Simulation summary

| Crystal | Symmetry | System | Method | Result | measured |
|---|---|---|---|---|---|
| Zr$_{3}$PbC | Cmcm | - | MACE-MPA-0 (machine-learned potential) | lowest optical phonon at the zone centre (negative if imaginary) 59.36 cm⁻¹ | - |
| InGaP$_{2}$ | P3m1 | - | PBEsol | lowest optical phonon at the zone centre (negative if imaginary) 60.27 cm⁻¹ | - |
| C6H16Cu2N2O12 | P-1 | at 0.5 GPa | HSE06+D3(BJ) | lowest optical phonon at the zone centre (negative if imaginary) 54.44 cm⁻¹ | - |
| Mn$_{2}$Pd$_{5}$Co | P3m1 | - | SevenNet-l3i5 (machine-learned potential) | lowest optical phonon at the zone centre (negative if imaginary) 28.85 cm⁻¹ | - |
| CsTlMg$_{2}$Sb$_{2}$ | P$\bar{3}$m1 | - | MACE-MPA-0 (machine-learned potential) | lowest optical phonon at the zone centre (negative if imaginary) 36.00 cm⁻¹ | - |
| VRhTe | F-43m | - | SOGGA | lowest optical phonon at the zone centre (negative if imaginary) 160.5 cm⁻¹ | - |
| Cd$_{3}$Mg$_{2}$STe$_{4}$ | Cm | - | PBEsol | lowest optical phonon at the zone centre (negative if imaginary) 32.83 cm⁻¹ | - |
| Hf$_{4}$AuC$_{2}$As | P$\bar{6}$m2 | - | PET-OMat-S (machine-learned potential) | lowest optical phonon at the zone centre (negative if imaginary) 57.31 cm⁻¹ | - |
| TlInCdGeS$_{4}$ | I222 | - | PET-MAD-S 1.6 (machine-learned potential) | lowest optical phonon at the zone centre (negative if imaginary) -30.87 cm⁻¹ | - |
| ScMnSi | P4/nmm | - | SevenNet-l3i5 (machine-learned potential) | lowest optical phonon at the zone centre (negative if imaginary) 107.0 cm⁻¹ | - |
| β-Li$_{3}$PO$_{4}$ | Pmn2$_{1}$ | - | PBEsol | lowest optical phonon at the zone centre (negative if imaginary) 156.4 cm⁻¹; mean electronic relative permittivity 2.574; long-wavelength refractive index (mean over directions) 1.604 | refractive index 1.557 (lithiophosphate, at 589 nm, middle principal value) |
| FeAl$_{4}$ | I4/m | - | r2SCAN | lowest optical phonon at the zone centre (negative if imaginary) 172.8 cm⁻¹ | - |
| NaO$_{2}$Cl | Cmcm | - | vdW-DF2 | lowest optical phonon at the zone centre (negative if imaginary) -57.57 cm⁻¹ | - |
| FrLiHgTe$_{2}$ | I$\bar{4}$m2 | - | PET-MAD-S 1.6 (machine-learned potential) | lowest optical phonon at the zone centre (negative if imaginary) 34.76 cm⁻¹ | - |
| Bi2RuScO6 | P4/mmm | - | MACE-MPA-0 (machine-learned potential) | lowest optical phonon at the zone centre (negative if imaginary) -250.6 cm⁻¹ | - |
| Ag$_{15}$P$_{4}$S$_{16}$Cl$_{3}$ | I$\bar{4}$3d | biaxially strained by +1.5% in the (110) plane | PBEsol | lowest optical phonon at the zone centre (negative if imaginary) 19.41 cm⁻¹ | - |
| Zn$_{6}$NAsBi$_{2}$ | Fm$\bar{3}$m | - | MACE-MPA-0 (machine-learned potential) | lowest optical phonon at the zone centre (negative if imaginary) -73.89 cm⁻¹ | - |
| Nb$_{8}$CuNi$_{3}$Ga$_{12}$ | R$\bar{3}$m | - | PET-OMat-S (machine-learned potential) | lowest optical phonon at the zone centre (negative if imaginary) 90.67 cm⁻¹ | - |
| Zr$_{6}$RuS | P$\bar{1}$ | - | MACE-MPA-0 (machine-learned potential) | lowest optical phonon at the zone centre (negative if imaginary) 49.19 cm⁻¹ | - |
| Sc$_{2}$TiC$_{3}$ | P$\bar{3}$m1 | - | MACE-MPA-0 (machine-learned potential) | lowest optical phonon at the zone centre (negative if imaginary) 168.5 cm⁻¹ | - |
| C16H8N2 | P-1 | - | rVV10 | lowest optical phonon at the zone centre (negative if imaginary) 50.35 cm⁻¹ | - |
| MnCo5 | Cmmm | - | PET-OMat-S (machine-learned potential) | lowest optical phonon at the zone centre (negative if imaginary) 146.8 cm⁻¹ | - |
| C$_{4}$F$_{6}$ | R$\bar{3}$m | biaxially strained by +2% in the (0001) plane | PBEsol+D3(BJ) | lowest optical phonon at the zone centre (negative if imaginary) 36.52 cm⁻¹ | - |
| C22H19NOSe | P1 | at 1 GPa | HSE06+D3(BJ) | lowest optical phonon at the zone centre (negative if imaginary) 46.71 cm⁻¹ | - |
| Hf$_{4}$Ni$_{3}$Zn | P4/mmm | - | SevenNet-l3i5 (machine-learned potential) | lowest optical phonon at the zone centre (negative if imaginary) 30.94 cm⁻¹ | - |
| Na$_{2}$YBiTe$_{4}$ | P2/m | - | PBEsol | lowest optical phonon at the zone centre (negative if imaginary) 33.68 cm⁻¹ | - |
| LiNbIrIn | F$\bar{4}$3m | - | PET-OMAD-S (machine-learned potential) | lowest optical phonon at the zone centre (negative if imaginary) 161.2 cm⁻¹ | - |
| LuGaO$_{3}$ | Pm$\bar{3}$m | - | PBEsol | lowest optical phonon at the zone centre (negative if imaginary) -171.1 cm⁻¹; mean electronic relative permittivity 5.017; long-wavelength refractive index (mean over directions) 2.240; birefringence (extraordinary less ordinary index) 0.000 | - |
| C$_{8}$H$_{28}$F$_{6}$N$_{2}$O$_{4}$V$_{2}$ | P$\bar{1}$ | - | r2SCAN+D3(BJ) | lowest optical phonon at the zone centre (negative if imaginary) 43.48 cm⁻¹ | - |
| WRu$_{4}$ | I4/m | - | HSE12s | lowest optical phonon at the zone centre (negative if imaginary) 121.1 cm⁻¹ | - |
| HgSbTe$_{2}$ | Amm2 | - | PET-MAD-S 1.6 (machine-learned potential) | lowest optical phonon at the zone centre (negative if imaginary) -34.57 cm⁻¹ | - |
| Sn$_{5}$SSe$_{3}$Te | R3m | - | PET-OMat-S (machine-learned potential) | lowest optical phonon at the zone centre (negative if imaginary) 23.24 cm⁻¹ | - |